According to transition-state theory on r2SCAN+rVV10, the reaction SbH3(g) → SbH2* + H* (dissociative adsorption) at the two atoms of the upper terrace's last dimer (bare Si and bare Si) on otherwise H-covered Si(001)-2×1 with rebonded SB steps (4.73 nm² cell) (remark: this method missed its lab check on barriers; a barrierless path may exist; a lower path may exist) has a lg(r/s⁻¹) per free surface site, gas → TS, 1 Torr, 400 °C of 3.8, a lg(r/s⁻¹) per free surface site, gas → TS, 1 Torr, 600 °C of 3.6, a lg(r/s⁻¹) per free surface site, gas → TS, 1 Torr, 800 °C of 3.5, a lg(r/s⁻¹) per free surface site, gas → TS, 1 Torr, 1000 °C of 3.4, a log10 k (s⁻¹) for barrier crossing from the adsorbed state, 400 °C of 12.0 and a log10 k (s⁻¹) for barrier crossing from the adsorbed state, 600 °C of 12.1.

According to transition-state theory on RPBE//r2SCAN+rVV10, the reaction AsH3(g) + Cl* → AsH2* + HCl(g) (exchange with a surface group; the two bonds swap partners) at a surface Ge atom on Cl-covered Ge(110) (1.36 nm² cell) (remark: not checked against measurements; includes the strain of a crowded layer) has a lg(r/s⁻¹) per free surface site, gas → TS, 1 Torr, 300 °C of -23.4, a lg(r/s⁻¹) per free surface site, gas → TS, 1 Torr, 400 °C of -19.6 and a lg(r/s⁻¹) per free surface site, gas → TS, 1 Torr, 500 °C of -16.8.

According to transition-state theory on HSE06-D3(BJ)//r2SCAN+rVV10, the etch step (*N)2(*NH)SiF + H2O(g) → (*N)(*NH)SiF(OH) + *NH (H2O breaking the Si-N back bond (to *N)) on (0001) surface of β-Si₃N₄ terminated by F (6.0 nm⁻²) and NH (6.0 nm⁻²) (1.50 nm² cell) (remark: r2SCAN+rVV10 missed its lab check on barriers) has a common logarithm of the rate in s⁻¹ per empty site for crossing the barrier from the gas at 1 Torr and 25 °C of -22.6, a common logarithm of the rate in s⁻¹ per empty site for crossing the barrier from the gas at 1 Torr and 250 °C of -12.3, a common logarithm of the rate in s⁻¹ per empty site for crossing the barrier from the gas at 1 Torr and 600 °C of -6.7, a log₁₀ of the surface reaction rate constant k (s⁻¹) from the adsorbed state at 25 °C of -19.0, a log₁₀ of the surface reaction rate constant k (s⁻¹) from the adsorbed state at 250 °C of -6.4 and a log₁₀ of the surface reaction rate constant k (s⁻¹) from the adsorbed state at 600 °C of 0.3.

At the transition-state theory on HSE06-D3(BJ)//r2SCAN+rVV10 level, the reaction N-H* + GaMe3 → N-GaMe2* + CH4 (first ligand exchange) on α-cristobalite SiO₂(101) functionalized with 4.9 NH₂ groups per square nanometer (1.63 nm² cell) (remark: r2SCAN+rVV10 missed its lab check on barriers; the surface is metastable, as it has a lower form) shows a log_10 r for barrier crossing from the gas phase (r in s⁻¹ per unoccupied site, p = 1 Torr, T = 200 °C) of -2.7, a log_10 r for barrier crossing from the gas phase (r in s⁻¹ per unoccupied site, p = 1 Torr, T = 300 °C) of -2.2, a log_10 r for barrier crossing from the gas phase (r in s⁻¹ per unoccupied site, p = 1 Torr, T = 400 °C) of -1.8, a log10 k for the surface reaction of the adsorbed reactant (k in s⁻¹, 100 °C) of -5.5, a log10 k for the surface reaction of the adsorbed reactant (k in s⁻¹, 200 °C) of -1.7 and a log10 k for the surface reaction of the adsorbed reactant (k in s⁻¹, 300 °C) of 0.8.